Calculated properties

a mean-field microkinetic model on r2SCAN+rVV10//rev-vdW-DF2 (worse than guessing on published processes) predicts that thermal ALD of W on W(110) from W((CH3)3CN)2(N(CH3)2)2, then chd (doses: 10 Pa for 2 s then 100 Pa for 10 s, with 5 s purges, chd: 1,3-cyclohexadiene) (remark: this model missed its lab check; the model has no sink for the precursor's carbon, so any that stays limits growth; no growth of W, with solid WC favoured; that may be false, as this functional puts deposition too far uphill) has a net growth per cycle (GPC) of W at 400 °C of 0.00 atoms/nm².